{"formula": "Mg4IrAuIn2", "sg": "P-6m2, #187", "xc": "vdW-DF-cx", "remark": "doubtful: it includes the strain energy of another functional's geometry", "ΔHf [eV atom⁻¹]": -0.31}
{"formula": "C6Al2Cl10N2S4", "sg": "P-1, #2", "case": "at 4.5 GPa", "xc": "HISS", "CBM effective mass [m₀]": 1.92}
{"formula": "carbon dioxide phase I", "case": "at 1 GPa", "xc": "r2SCAN+D3(BJ)", "lowest zone-centre optic mode frequency (negative when imaginary) [1/cm]": 88.48}
{"formula": "CdI2-type hafnium(IV) telluride", "case": "uniaxial strain ∥ [11-20]: +1.6%", "xc": "DFT-LDA", "electronic density of states near the Fermi level (within about 0.2 eV) [states/eV per atom]": 0.310, "⟨vF⟩ [10⁵ m/s]": 5.424, "E_strain [meV atom⁻¹]": 1.441, "uniaxial stress (tension positive) [GPa]": 1.185}